Computed values

CaFe(SO4)2 [C2/m]; r2SCAN+U shifted to the HSE06 gap; threshold energy for direct absorption of 1 per micrometer 4.32 eV; calculated offset of the absorption onset above the band gap 0.27 eV; threshold energy for direct absorption of 10 per micrometer 6.20 eV; α_dir(589 nm) 0.00 per μm; limiting efficiency of a 0.5-micrometre-thick solar cell based on the direct absorption spectrum 0.0 %
MgV(CO3)2 [R-3]; r2SCAN+U shifted to the HSE06 gap; threshold energy for direct absorption of 1 per micrometer 4.11 eV; calculated offset of the absorption onset above the band gap 0.09 eV; threshold energy for direct absorption of 10 per micrometer 4.80 eV; α_dir(589 nm) 0.00 per μm; limiting efficiency of a 0.5-micrometre-thick solar cell based on the direct absorption spectrum 0.0 %